According to TASK on r²SCAN geometries, MgZnO2 (Pmc2₁) with Al replacing 3.12% of the Mg atoms, a dopant density of 6.6×10²⁰ cm⁻³ (ordered-alloy model without spin-orbit coupling, periodic arrangement of neutral dopant atoms, undoped bulk r2SCAN cell dimensions) (remark: the same calculation in HSE06 missed its lab check) has a calculated band-gap change ΔE_g for jellium electron doping of the pure host to the same carrier concentration of -0.048 eV, an absorption-edge blueshift for the pristine host with as many added electrons and a uniform compensating background of 0.652 eV, an electron optical effective mass (undoped host, same electron concentration, jellium background) of 0.456 m_0 and an unscreened ħω_p (undoped host, same electron count, jellium background) of 1.41 eV.